reaction Mo((CH3)3CN)2(N(CH3)2)2* → Mo(CH3C(CH2)(CH3)N)((CH3)3CN)(N(CH3)2)2* + H* on Si-terminated tetragonal MoSi2(112) precovered with 4.8 Cl per nm², A = 1.65 nm² by optB88-vdW//rev-vdW-DF2 (remark: the same calculation in rev-vdW-DF2 missed its lab check on clean surfaces' barriers; the surface itself rearranges; the layer rearranges into a higher form than its reference, and a lower one may exist) -> transition-state energy relative to the adsorbed reactant 2.08 eV, Ea,app (from the gas-phase reactant) 0.21 eV
CoCp(CO)2 adsorbed on fluorinated anatase TiO2(101), with 5.2 terminal F and 5.2 bridging F per nm², molecularly adsorbed at 0.86 per nm² by r2SCAN+rVV10 (remark: the gap nearly closes, so it's sensitive to the cell and method) -> net charge of the adsorbed species by Bader partitioning 0.95 e, shift in the local vacuum level above the surface upon adsorption -2.73 eV, absolute Hirshfeld spin moment of the adsorbate 0.95 μ_B
antiferrodistortive SrTiO3, Re_{Ti}, charge +2, spin 1/2, about C1 symmetry, nucleus: Re with 6 O at 1.84 to 1.96 Å, part of the defect and with the most spin by DD-PBE0 on HSE06 geometries (remark: transition-metal guests' couplings missed their lab check; some of the distortion may be the host's own; the orbital term is left out, and may be large) -> anisotropic ¹⁸⁷Re hyperfine constant b (A∥ = a + 2b) -220 MHz
insertion In(CH3)3(g) + GeH2(g) → In(GeH2CH3)(CH3)2(g) by ωB97X-D3(BJ) -> 298 K reaction entropy at 1 bar -145.9 J/(mol K), vibrational zero-point term in ΔrH 16.7 kJ mol⁻¹
β-Si3N4(0001) with 6.0 NH2 and 6.0 NH per nm², N atom (in C12H29N3Ta; bonded to C and Ta) of the adsorbed product of the step N-H* + Ta(NtBu)(NEt2)3 → N-Ta(NtBu)(NEt2)2* + HNEt2, coverage 0.67 per nm² by r2SCAN on r2SCAN+rVV10 geometries (remark: the product may have lower forms) -> N Bader charge (ground state) -1.30 e, Bader atomic charge q(N) in the core-hole final state, hole charge counted -1.16 e, number of electrons gained by the adsorbate on core-hole formation from Bader analysis, which overestimates the charge transfer 0.19
amorphous In-Ga-Zn oxide (In:Ga:Zn = 2:3:1), Ga atom (bonded to 5 O; 3.96 Å from the defect) at an O vacancy (charge 0; the missing O was bonded to 1 In and 2 Ga; nearest metals Ga at 1.6 Å, Ga at 1.6 Å, In at 2.3 Å, Ga at 3.5 Å and Ga at 3.8 Å) by r²SCAN (remark: such values missed their lab check; a learned potential made the glass) -> quadrupole interaction constant C_Q of the ⁷¹Ga nucleus -35.7 MHz, EFG asymmetry parameter η 0.48
HfO2(-111) (monoclinic, hydroxylated, 2.3 terminal OH nm⁻² + 2.3 bridging OH nm⁻²), N atom (bonded to 2 C and Mo, and to Hf of the surface; one of 2 alike) of intact adsorbed Mo(NtBu)2(NMe2)2, coverage 0.57 × 10¹⁴ cm⁻² by HSE06 ΔSCF on r2SCAN+rVV10 geometries (remark: not checked against measurements) -> shift in N 1s binding energy relative to N bonded to 2 C and Mo in the gas-phase Mo(NtBu)2(NMe2)2 molecule -0.25 eV
Cu2Al3 in P-3m1, free-standing 0.48 nm diameter [10-10] nanowire, 9 atoms per repeat, as Al5Cu4 by PBEsol on rescaled r2SCAN geometries (remark: this method missed its lab check on elements' work functions; partly reconstructed from the ideal cut) -> WF 4.17 eV
alpha-quartz SiO2 in P3221, Al on Si's site next to S on O's site, charge +3, atom: O with 1 Si at 1.77 Å, 1 S at 1.78 Å and 1 Al at 1.85 Å, 1.5 Å from the defect by HSE06 ΔSCF on r2SCAN geometries (remark: such values missed their lab check) -> ΔBE(O 1s) vs. defect-free bulk 4.26 eV
hydrogen-free a-SiOC containing 9 at.% carbon (Si42C10O64 cell), reaction Si-O + H2S → Si-SH + H-O of one molecule with one Si-O bond, one 1.67 Å bond screened for low saddle-point and product energies, nearest neighbours 4 O for the attacked Si and 2 Si for the leaving O, whose bond angle is 133° by r2SCAN on r2SCAN+rVV10 geometries (remark: the same calculation in r2SCAN+rVV10 missed its lab check on reaction energies; the glass is a bond-switching model) -> reaction energy relative to the gas-phase molecule and the pristine glass (negative = exothermic) -0.63 eV
amorphous In-Ga-Zn oxide (In:Ga:Zn = 1:2:1), O atom (bonded to 1 In and 2 Ga; 3.58 Å from the defect) at interstitial H (charge +1; as a hydroxyl; nearest metals Ga at 2.4 Å, Ga at 2.5 Å, In at 2.6 Å, Ga at 2.7 Å and In at 3.0 Å) by LAK on r2SCAN geometries (remark: such values missed their lab check; a learned potential made the glass) -> ¹⁷O quadrupolar coupling constant C_Q 5.11 MHz
gas-phase reaction of Nb(N(CH3)2)5 with OH to form Nb(CH3NCH2)(N(CH3)2)4 and H2O by PBE0-D3(BJ)//ωB97X-D3(BJ) (remark: the same calculation in ωB97M-V missed its lab check on transition metals' reaction enthalpies) -> 298 K reaction enthalpy -159.5 kJ mol⁻¹
InGaZnO4 quenched into the amorphous state at 270 K ps⁻¹, Ga atom (bonded to 4 O; 3.11 Å from the defect) at an O vacancy with one H 4.0 Å away (charge +1; as H on metal; the missing O was bonded to 1 In and 2 Zn; the metals nearest to the vacant site are Zn at 1.8 Å, In at 2.2 Å, Zn at 2.3 Å, In at 2.8 Å and Ga at 3.1 Å) by LAK on r2SCAN geometries (remark: such values missed their lab check; a learned potential made the glass; includes a lasting rearrangement of the glass) -> quadrupole interaction constant C_Q of the ⁷¹Ga nucleus -20.0 MHz
gaseous AlH(AsH3), name: (arsine)hydridoaluminium by binary-encounter-Bethe (BEB) theory on G0W0 levels//ωB97X-D3(BJ) (remark: not checked against measurements) -> electron ionization (EI) cross-section peak energy 48 eV
H-terminated Ge(111) (one H per surface Ge atom), etch step (*Ge)GeH(OH)2 + H2O(g) → *GeH + GeH(OH)3(g) (H2O breaking the last Ge-Ge back bond), in-plane cell area of 1.25 nm² by HSE06-D3(BJ)//r2SCAN+rVV10 (remark: its k-points omit Γ, so the gap may be too wide) -> theoretical pre-reaction bandgap of the thin slab with surface states 1.82 eV, vacuum-aligned HOMO level of the starting slab -4.92 eV, lowest unoccupied orbital energy of the initial slab on the absolute vacuum scale -3.10 eV, theoretical electronic band gap of the thin slab in the transition structure, with surface states included 1.78 eV, theoretical post-step slab gap (thin slab, incl. surface states, free of gaseous products) 1.82 eV, position of the slab's highest occupied electronic level after the step and loss of any gaseous product (vacuum level set to zero) -4.87 eV
GaAs (space group F-43m) doped with 6.9×10²⁰ cm⁻³ Hf occupying 3.12% of the Ga sublattice, periodically repeated neutral dopants, lattice constants fixed at the undoped r2SCAN values, no SOC by TASK on r2SCAN geometries (remark: not checked against measurements) -> doped-to-undoped conduction band velocity ratio at the filling level for one electron per dopant, corrected for supercell band folding 0.89, unfolded CB spectral weight at EF assuming 1 e⁻ per dopant 86 %, Hf-derived fraction of the conduction band (CB) at the nominal Fermi level for one electron per impurity 4.7 %, contribution of the replaced host atom to the conduction band before doping, at the Fermi level for one electron per dopant 1.9 %